Relaxed structures from a DFT study of interstitial H at the Si core of the 30° Shockley partial in SiC (F-43m)

They can include metastable forms and reference structures, such as a clean host or a free molecule. Learned potentials proposed many of the starting structures, and made any amorphous part.

The defect in the dipole's cell (C288HSi288, charge +2, net moment 1 μB), relaxed in r2SCAN:
577
Lattice="16.4965 -15.1155 0.7512 15.6266 15.1155 -0.6638 0 0 12.3218" pbc="T T T"
C 9.61 7.23 -0.266
Si 20.335 5.357 -0.167
C 20.321 7.23 -0.172
Si 11.407 7.852 -0.183
Si 22.091 7.865 -0.229
C 11.424 9.754 -0.161
C 16.851 2.2 -0.055
Si 13.27 2.826 -0.09
Si 18.607 2.84 -0.082
C 13.223 4.712 -0.139
C 18.571 4.719 -0.124
Si 15.003 5.339 -0.12
C 14.987 7.226 -0.129
Si 16.767 7.853 -0.126
C 16.773 9.739 -0.101
Si 13.224 10.371 -0.103
Si 18.55 10.365 -0.122
C 18.57 12.249 -0.07
Si 11.666 0.301 0.041
C 13.268 12.266 -0.036
Si 15.073 12.901 -0.018
C 9.974 -0.362 0.115
Si 9.988 -2.25 0.229
C 22.515 -5.332 0.319
C 24.309 -2.757 0.318
Si 8.253 -4.812 0.366
Si 24.304 -4.702 0.401
C 8.274 -2.993 0.36
C 6.464 -5.39 0.453
Si 4.708 -2.232 0.548
Si 26.161 -2.16 0.664
C 4.735 -0.336 0.658
Si 3.05 0.321 0.743
C 31.678 -0.318 0.839
C 26.296 -0.277 0.939
Si 29.93 0.325 0.891
C 3.237 2.213 0.913
Si 5.059 2.82 0.975
Si 26.525 2.907 1.133
C 5.098 4.715 1.059
C 24.747 2.353 1.249
C 26.544 4.77 1.166
Si 6.905 5.314 1.192
Si 8.711 7.862 1.247
C 7.368 -0.501 1.259
C 8.785 2.146 1.318
C 10.526 4.701 1.331
Si 22.992 5.398 1.288
C 22.984 7.258 1.294
Si 23.064 -2.036 1.404
Si 10.565 2.808 1.386
Si 21.258 2.862 1.403
C 15.903 4.713 1.428
C 21.234 4.736 1.365
Si 12.314 5.333 1.384
Si 17.674 5.345 1.417
C 12.305 7.227 1.37
C 17.658 7.227 1.409
Si 14.094 7.853 1.409
Si 19.431 7.856 1.38
C 14.107 9.745 1.436
C 19.431 9.734 1.4
Si 15.896 10.372 1.449
C 23.058 -0.245 1.454
C 14.18 2.197 1.474
C 19.512 2.211 1.464
Si 15.947 2.83 1.474
C 15.935 12.263 1.509
Si 17.724 12.897 1.496
C 12.524 -0.324 1.619
C 17.839 -0.315 1.582
Si 9.001 0.269 1.571
Si 14.276 0.312 1.583
Si 19.581 0.333 1.55
Si 24.732 0.543 1.57
C 14.399 -12.898 1.688
Si 16.189 -12.268 1.669
C 16.231 -10.379 1.73
Si 18.019 -9.754 1.742
Si 16.216 -4.718 1.739
C 16.167 -2.832 1.687
C 21.485 -2.824 1.732
Si 12.607 -2.208 1.706
Si 17.926 -2.198 1.684
Si 12.693 -9.73 1.778
C 12.69 -7.853 1.796
C 18.031 -7.862 1.765
Si 14.465 -7.228 1.765
Si 19.817 -7.242 1.802
C 14.445 -5.345 1.752
C 19.81 -5.344 1.783
Si 10.887 -4.731 1.815
Si 21.594 -4.732 1.828
C 10.854 -2.851 1.78
Si 7.359 -2.302 1.841
C 23.416 -7.885 1.922
Si 9.136 -7.241 1.896
C 9.125 -5.377 1.909
C 25.223 -5.326 1.977
Si 5.577 -4.76 2.009
C 5.59 -2.89 2.037
Si 27.034 -4.728 2.122
Si 5.798 0.274 2.114
C 27.067 -2.825 2.204
Si 28.899 -2.212 2.264
C 2.189 -0.323 2.275
Si 0.445 0.319 2.324
C 29.032 -0.318 2.41
Si 27.309 0.333 2.498
C 5.989 2.155 2.505
H 24.347 -2.449 2.638
C 27.377 2.228 2.639
Si 25.663 5.394 2.73
Si 7.817 2.742 2.782
Si 23.888 2.958 2.824
C 7.814 4.664 2.769
C 23.878 4.802 2.814
Si 9.608 5.314 2.845
C 9.61 7.226 2.816
C 22.164 2.228 2.939
C 13.219 4.709 2.941
Si 20.338 5.359 2.914
C 20.324 7.234 2.909
Si 11.407 7.85 2.898
Si 22.094 7.873 2.852
C 11.424 9.752 2.922
C 11.482 2.184 2.968
C 16.855 2.201 3.025
Si 13.263 2.82 2.992
Si 18.612 2.84 3.001
C 18.573 4.72 2.956
Si 15 5.339 2.961
C 14.987 7.227 2.951
Si 16.769 7.856 2.954
C 16.778 9.744 2.978
Si 13.224 10.372 2.98
Si 18.56 10.371 2.958
C 18.601 12.262 3.008
C 15.191 -0.318 3.129
C 20.483 -0.304 3.116
Si 11.583 0.303 3.134
Si 16.939 0.318 3.111
Si 22.207 0.346 3.051
C 13.267 12.267 3.051
Si 15.068 12.9 3.065
C 17.059 -12.901 3.199
Si 13.534 -12.258 3.249
Si 18.858 -12.273 3.212
C 13.51 -2.838 3.245
C 18.851 -2.829 3.247
Si 15.266 -2.203 3.216
C 9.79 -0.342 3.216
C 13.567 -10.372 3.301
C 18.906 -10.381 3.283
Si 20.703 -9.765 3.34
Si 15.349 -9.745 3.279
C 15.355 -7.858 3.301
Si 11.803 -7.23 3.349
Si 17.135 -7.233 3.302
C 11.786 -5.355 3.34
C 17.121 -5.344 3.287
Si 13.551 -4.72 3.293
Si 18.898 -4.72 3.307
Si 9.943 -2.217 3.313
Si 20.609 -2.181 3.272
C 10.032 -7.863 3.408
C 20.722 -7.863 3.357
Si 22.517 -7.248 3.435
C 22.532 -5.323 3.403
C 6.456 -5.372 3.534
Si 24.353 -4.752 3.523
Si 8.218 -4.732 3.452
C 8.179 -2.816 3.452
Si 4.769 -2.241 3.623
C 24.507 -2.857 3.656
C 4.947 -0.347 3.714
Si 26.292 -2.2 3.814
Si 3.148 0.305 3.806
C 31.659 -0.32 3.928
C 26.429 -0.319 4.04
Si 29.919 0.324 3.983
Si 24.779 0.522 3.956
C 3.26 2.2 3.987
Si 5.074 2.809 4.048
C 5.104 4.709 4.132
Si 26.543 2.91 4.216
C 26.552 4.773 4.248
C 24.785 2.334 4.337
Si 6.906 5.312 4.27
Si 8.718 7.845 4.342
C 8.75 2.127 4.417
C 10.518 4.691 4.415
C 21.235 4.733 4.445
Si 22.992 5.397 4.372
C 22.984 7.258 4.376
C 19.513 2.21 4.546
Si 10.551 2.793 4.473
Si 21.262 2.858 4.482
C 15.903 4.714 4.508
Si 12.31 5.327 4.466
Si 17.674 5.345 4.497
C 12.303 7.222 4.451
C 17.657 7.226 4.489
Si 14.093 7.85 4.489
Si 19.43 7.855 4.461
C 14.108 9.743 4.516
C 19.428 9.732 4.484
Si 15.897 10.371 4.529
C 23.206 -0.286 4.592
Si 14.279 0.312 4.644
Si 19.585 0.33 4.643
C 14.181 2.197 4.551
Si 15.947 2.83 4.552
C 15.939 12.262 4.586
Si 17.728 12.898 4.569
C 12.531 -0.326 4.667
C 17.841 -0.314 4.67
C 14.396 -12.898 4.77
Si 16.185 -12.266 4.751
C 16.23 -10.377 4.81
Si 18.018 -9.749 4.823
C 18.033 -7.857 4.846
Si 14.467 -7.226 4.847
C 14.446 -5.344 4.835
Si 16.218 -4.717 4.82
C 10.855 -2.856 4.835
C 16.171 -2.831 4.77
C 21.584 -2.809 4.833
Si 12.607 -2.21 4.773
Si 17.933 -2.2 4.767
Si 8.927 0.261 4.823
Si 12.697 -9.728 4.859
C 12.693 -7.851 4.879
Si 19.821 -7.236 4.883
C 19.818 -5.339 4.862
Si 10.888 -4.734 4.882
Si 21.605 -4.71 4.913
Si 23.37 -2.147 4.925
C 23.419 -7.889 5.003
Si 9.136 -7.244 4.956
C 9.125 -5.381 4.954
C 25.24 -5.367 5.085
Si 5.573 -4.765 5.101
Si 7.336 -2.295 5.102
Si 27.046 -4.748 5.22
C 5.577 -2.899 5.15
C 27.123 -2.849 5.332
C 2.203 -0.321 5.322
Si 28.919 -2.213 5.373
Si 0.455 0.319 5.383
Si 5.72 0.291 5.367
C 29.019 -0.314 5.516
Si 27.281 0.349 5.587
C 5.956 2.179 5.604
C 7.34 -0.488 5.682
C 27.384 2.235 5.726
Si 25.661 5.397 5.807
Si 7.797 2.756 5.873
Si 23.896 2.916 5.883
C 7.808 4.671 5.852
C 23.885 4.777 5.89
Si 9.607 5.311 5.931
C 9.615 7.216 5.904
Si 22.091 7.864 5.932
C 11.498 2.186 6.046
C 22.166 2.229 6.015
C 13.222 4.712 6.022
C 18.571 4.718 6.036
Si 15.001 5.34 6.041
Si 20.336 5.356 5.992
C 14.987 7.226 6.032
C 20.321 7.229 5.988
Si 11.411 7.842 5.984
Si 16.766 7.854 6.035
C 11.434 9.74 6.011
Si 18.55 10.366 6.039
Si 22.26 0.358 6.101
C 16.851 2.201 6.105
Si 13.269 2.826 6.07
Si 18.609 2.839 6.079
C 16.772 9.74 6.06
Si 13.231 10.367 6.064
C 18.57 12.25 6.091
C 13.288 12.261 6.141
C 15.173 -0.316 6.21
C 20.518 -0.302 6.189
Si 11.665 0.301 6.202
Si 16.929 0.317 6.19
Si 15.083 12.899 6.151
C 17.063 -12.901 6.274
Si 13.539 -12.257 6.332
Si 18.863 -12.274 6.287
C 13.499 -2.833 6.325
C 18.861 -2.826 6.324
Si 15.26 -2.201 6.295
Si 20.632 -2.189 6.334
C 9.973 -0.362 6.276
C 13.57 -10.372 6.383
C 18.907 -10.382 6.358
Si 20.705 -9.769 6.416
Si 15.351 -9.744 6.361
C 15.357 -7.857 6.382
C 20.723 -7.867 6.436
Si 11.799 -7.226 6.429
Si 17.137 -7.231 6.382
C 11.777 -5.348 6.421
C 17.124 -5.342 6.368
Si 13.546 -4.717 6.374
Si 18.902 -4.717 6.384
Si 9.987 -2.25 6.389
C 10.024 -7.85 6.489
Si 22.517 -7.248 6.515
C 22.523 -5.333 6.483
Si 8.252 -4.812 6.526
C 8.273 -2.993 6.521
C 24.334 -2.767 6.522
C 6.463 -5.39 6.614
Si 24.321 -4.702 6.569
Si 4.708 -2.232 6.709
Si 26.171 -2.191 6.827
C 4.735 -0.336 6.82
Si 3.05 0.321 6.905
C 31.686 -0.319 7.007
C 26.318 -0.291 7.089
Si 29.939 0.324 7.056
C 3.237 2.213 7.075
Si 5.059 2.82 7.136
C 5.098 4.715 7.22
Si 26.544 2.91 7.289
C 26.548 4.771 7.326
C 7.368 -0.501 7.42
C 24.767 2.338 7.42
Si 6.904 5.314 7.354
Si 22.992 5.394 7.444
Si 8.712 7.86 7.412
C 8.785 2.145 7.479
Si 10.565 2.806 7.548
C 10.527 4.698 7.496
C 21.234 4.734 7.522
Si 12.315 5.33 7.548
C 12.307 7.223 7.536
C 22.984 7.256 7.455
Si 19.431 7.857 7.539
Si 24.761 0.531 7.603
C 14.178 2.197 7.633
C 19.513 2.21 7.622
Si 15.945 2.83 7.633
Si 21.26 2.86 7.555
C 15.902 4.714 7.588
Si 17.673 5.346 7.576
C 17.657 7.227 7.569
Si 14.095 7.85 7.572
C 14.11 9.741 7.602
C 19.431 9.734 7.561
Si 15.898 10.37 7.613
C 17.845 -0.314 7.741
C 23.135 -0.297 7.689
Si 9 0.269 7.732
Si 14.274 0.313 7.742
Si 19.592 0.33 7.707
C 15.94 12.261 7.677
Si 17.727 12.897 7.661
Si 16.192 -12.267 7.831
C 16.171 -2.831 7.846
Si 17.935 -2.199 7.838
C 12.522 -0.324 7.779
C 14.404 -12.898 7.851
C 16.232 -10.378 7.891
Si 18.02 -9.752 7.903
Si 12.697 -9.728 7.937
C 18.033 -7.86 7.926
Si 14.466 -7.227 7.925
C 14.446 -5.344 7.912
C 19.813 -5.342 7.942
Si 16.218 -4.716 7.898
C 10.853 -2.851 7.941
C 21.564 -2.816 7.92
Si 12.605 -2.208 7.865
C 12.691 -7.852 7.956
Si 19.82 -7.239 7.962
Si 10.887 -4.731 7.976
Si 21.597 -4.715 7.99
Si 7.359 -2.302 8.001
Si 23.345 -2.174 7.962
C 23.417 -7.886 8.085
Si 9.136 -7.242 8.055
C 9.124 -5.378 8.069
C 25.225 -5.336 8.142
Si 5.576 -4.76 8.169
C 5.59 -2.89 8.198
Si 27.032 -4.737 8.285
Si 5.798 0.275 8.275
C 27.07 -2.834 8.363
Si 28.895 -2.217 8.431
C 2.191 -0.323 8.439
Si 0.447 0.319 8.488
C 29.022 -0.319 8.573
Si 27.305 0.346 8.65
C 5.989 2.155 8.666
C 27.383 2.233 8.801
Si 7.817 2.742 8.943
C 7.814 4.664 8.93
Si 25.664 5.394 8.888
Si 23.876 2.954 8.978
C 23.88 4.796 8.972
Si 9.608 5.315 9.008
C 9.61 7.227 8.979
Si 22.093 7.874 9.011
C 11.482 2.183 9.13
C 22.155 2.238 9.096
C 13.22 4.707 9.104
C 18.572 4.721 9.114
Si 15.001 5.337 9.123
Si 20.336 5.362 9.069
C 14.989 7.225 9.114
C 20.323 7.236 9.067
Si 11.406 7.85 9.061
Si 16.77 7.855 9.116
C 16.78 9.742 9.141
C 11.421 9.752 9.086
Si 13.221 10.37 9.143
Si 18.561 10.37 9.12
Si 22.206 0.363 9.195
C 16.852 2.202 9.182
Si 13.263 2.82 9.154
Si 18.607 2.842 9.155
C 13.26 12.265 9.214
C 18.603 12.261 9.171
Si 15.064 12.899 9.228
C 15.187 -0.318 9.286
C 20.487 -0.303 9.274
Si 11.582 0.302 9.295
Si 16.934 0.318 9.264
C 17.06 -12.901 9.362
Si 13.541 -12.255 9.41
Si 18.859 -12.273 9.374
C 18.906 -10.381 9.445
Si 15.351 -9.744 9.44
C 17.119 -5.343 9.448
C 13.507 -2.839 9.404
C 18.848 -2.828 9.403
Si 15.263 -2.203 9.372
Si 20.612 -2.189 9.405
C 9.79 -0.342 9.377
C 13.568 -10.371 9.462
Si 20.702 -9.764 9.501
C 15.355 -7.857 9.462
C 20.721 -7.863 9.517
Si 11.803 -7.23 9.509
Si 17.135 -7.232 9.462
C 11.785 -5.355 9.501
Si 13.55 -4.72 9.453
Si 18.896 -4.719 9.462
Si 9.943 -2.217 9.474
C 10.032 -7.864 9.568
Si 22.515 -7.246 9.595
C 22.52 -5.329 9.562
Si 8.217 -4.731 9.613
Si 24.316 -4.697 9.639
C 8.179 -2.816 9.613
C 24.33 -2.76 9.57
C 6.456 -5.372 9.694
Si 4.771 -2.24 9.785
Si 26.173 -2.197 9.891
C 4.948 -0.347 9.876
Si 3.15 0.305 9.968
C 31.652 -0.32 10.089
Si 29.911 0.325 10.143
C 3.261 2.2 10.149
C 26.37 -0.308 10.165
Si 24.752 0.538 10.25
Si 5.074 2.809 10.209
C 5.104 4.71 10.293
Si 26.546 2.915 10.373
C 26.548 4.773 10.408
Si 6.907 5.314 10.43
C 24.775 2.338 10.496
Si 22.989 5.401 10.53
C 22.983 7.26 10.533
Si 8.709 7.865 10.49
C 8.751 2.127 10.579
Si 10.551 2.794 10.635
Si 21.247 2.874 10.634
C 10.518 4.692 10.577
C 21.23 4.743 10.601
Si 12.311 5.328 10.627
C 12.303 7.224 10.612
Si 19.431 7.854 10.621
C 19.429 9.731 10.645
C 14.181 2.196 10.712
C 19.504 2.215 10.7
Si 15.947 2.829 10.712
C 15.903 4.713 10.669
Si 17.674 5.345 10.657
C 17.658 7.225 10.65
Si 14.094 7.85 10.651
C 14.108 9.742 10.677
Si 15.897 10.37 10.69
C 15.937 12.261 10.746
Si 17.727 12.898 10.73
C 12.531 -0.327 10.827
C 17.828 -0.314 10.821
C 23.176 -0.262 10.758
Si 14.279 0.311 10.804
Si 19.566 0.336 10.786
C 14.394 -12.898 10.933
Si 16.185 -12.266 10.912
C 16.161 -2.832 10.926
Si 12.606 -2.211 10.933
Si 17.916 -2.198 10.912
C 16.229 -10.377 10.972
Si 12.697 -9.727 11.02
Si 18.017 -9.75 10.984
C 12.691 -7.852 11.039
C 18.031 -7.858 11.007
Si 14.465 -7.227 11.007
Si 19.818 -7.238 11.043
C 14.444 -5.345 10.996
C 19.811 -5.339 11.023
Si 10.888 -4.734 11.043
Si 16.214 -4.718 10.979
C 10.855 -2.856 10.996
C 21.555 -2.804 10.992
Si 23.331 -2.14 10.978
Si 8.928 0.262 10.984
Si 9.136 -7.243 11.117
C 9.125 -5.381 11.114
Si 21.594 -4.713 11.068
C 23.416 -7.885 11.162
C 25.216 -5.327 11.221
Si 5.574 -4.765 11.262
C 5.578 -2.899 11.311
Si 7.337 -2.294 11.263
Si 27.025 -4.729 11.368
C 27.049 -2.824 11.451
Si 28.88 -2.209 11.514
C 2.201 -0.321 11.482
Si 0.453 0.319 11.542
Si 5.721 0.292 11.528
C 28.989 -0.311 11.666
C 7.34 -0.488 11.843
Si 27.251 0.358 11.757
C 5.957 2.179 11.765
C 27.372 2.238 11.886
Si 7.798 2.757 12.034
C 7.808 4.673 12.012
C 23.88 4.786 12.047
Si 25.658 5.398 11.971
Si 23.881 2.929 12.057
Si 9.606 5.318 12.088
Si 22.204 0.401 12.231
C 11.499 2.186 12.207
C 22.145 2.255 12.164
C 20.48 -0.29 12.331
Si 16.926 0.317 12.35
C 17.063 -12.902 12.435
Si 18.863 -12.274 12.448
Si 20.557 -2.174 12.448
C 15.172 -0.318 12.371
Si 13.533 -12.256 12.493
C 13.566 -10.372 12.544
C 18.907 -10.382 12.519
Si 15.349 -9.745 12.522
C 15.355 -7.859 12.543
Si 17.134 -7.234 12.543
C 17.118 -5.345 12.529
Si 13.545 -4.718 12.535
Si 18.893 -4.723 12.543
C 13.498 -2.834 12.487
C 18.824 -2.831 12.475
Si 15.257 -2.202 12.456
Si 20.704 -9.77 12.577
C 20.721 -7.867 12.596
C 10.023 -7.85 12.649
Si 11.798 -7.226 12.59
C 11.776 -5.349 12.583
Si 22.514 -7.252 12.674
